1. tetragonal MgAgZn2 in I-4m2: r2SCAN volume-normalized absorption cross section of a small nanosphere in water (400–700 nm) 9.2 μm²/μm³, volume-normalized absorption cross section of a small nanosphere in water (700–1350 nm) 2.3 μm²/μm³
2. orthorhombic Cu4GaGe in Imma: r2SCAN volume-normalized absorption cross section of a small nanosphere in water (400–700 nm) 14 μm²/μm³, volume-normalized absorption cross section of a small nanosphere in water (700–1350 nm) 2.8 μm²/μm³
3. triclinic Sr2PtAlO6 in P-1: r2SCAN volume-normalized absorption cross section of a small nanosphere in water (400–700 nm) 3.1 μm²/μm³, volume-normalized absorption cross section of a small nanosphere in water (700–1350 nm) 5.5 μm²/μm³
4. cubic Bi2Ir2O7 in Fd-3m: r2SCAN volume-normalized absorption cross section of a small nanosphere in water (400–700 nm) 6.0 μm²/μm³, volume-normalized absorption cross section of a small nanosphere in water (700–1350 nm) 18 μm²/μm³
5. tetragonal Rh5Pt in P4/mmm: r2SCAN volume-normalized absorption cross section of a small nanosphere in water (400–700 nm) 6.6 μm²/μm³, volume-normalized absorption cross section of a small nanosphere in water (700–1350 nm) 1.4 μm²/μm³
6. orthorhombic PdSe2 in Pbca: r2SCAN+rVV10 volume-normalized absorption cross section of a small nanosphere in water (400–700 nm) 13 μm²/μm³, volume-normalized absorption cross section of a small nanosphere in water (700–1350 nm) 1.9 μm²/μm³
7. monoclinic Ni3PdGe4 in Pm: r2SCAN volume-normalized absorption cross section of a small nanosphere in water (400–700 nm) 14 μm²/μm³, volume-normalized absorption cross section of a small nanosphere in water (700–1350 nm) 5.4 μm²/μm³
8. tetragonal In8Se in I4/mmm: r2SCAN volume-normalized absorption cross section of a small nanosphere in water (400–700 nm) 8.4 μm²/μm³, volume-normalized absorption cross section of a small nanosphere in water (700–1350 nm) 1.9 μm²/μm³
9. tetragonal MgRh2Zn in P4/mmm: r2SCAN volume-normalized absorption cross section of a small nanosphere in water (400–700 nm) 23 μm²/μm³, volume-normalized absorption cross section of a small nanosphere in water (700–1350 nm) 5.6 μm²/μm³
10. monoclinic Pd4Cu3Ge2 in C2/m: r2SCAN volume-normalized absorption cross section of a small nanosphere in water (400–700 nm) 24 μm²/μm³, volume-normalized absorption cross section of a small nanosphere in water (700–1350 nm) 4.4 μm²/μm³
11. Cu2GeSiAs4 in I-4: r2SCAN volume-normalized absorption cross section of a small nanosphere in water (400–700 nm) 14 μm²/μm³, volume-normalized absorption cross section of a small nanosphere in water (700–1350 nm) 14 μm²/μm³
12. orthorhombic Sc2Ir5Ge in Pbam: r2SCAN volume-normalized absorption cross section of a small nanosphere in water (400–700 nm) 8.2 μm²/μm³, volume-normalized absorption cross section of a small nanosphere in water (700–1350 nm) 4.1 μm²/μm³
13. MgNbPt6 in P4/mmm: r2SCAN volume-normalized absorption cross section of a small nanosphere in water (400–700 nm) 7.7 μm²/μm³, volume-normalized absorption cross section of a small nanosphere in water (700–1350 nm) 2.9 μm²/μm³
14. tetragonal Y2ZnAl2 in P4/mbm: r2SCAN volume-normalized absorption cross section of a small nanosphere in water (400–700 nm) 16 μm²/μm³, volume-normalized absorption cross section of a small nanosphere in water (700–1350 nm) 5.1 μm²/μm³
15. tetragonal TbMgSn in I4/mmm: r2SCAN volume-normalized absorption cross section of a small nanosphere in water (400–700 nm) 14 μm²/μm³, volume-normalized absorption cross section of a small nanosphere in water (700–1350 nm) 7.2 μm²/μm³
16. tetragonal PrTiGe in P4/nmm: r2SCAN volume-normalized absorption cross section of a small nanosphere in water (400–700 nm) 15 μm²/μm³, volume-normalized absorption cross section of a small nanosphere in water (700–1350 nm) 5.7 μm²/μm³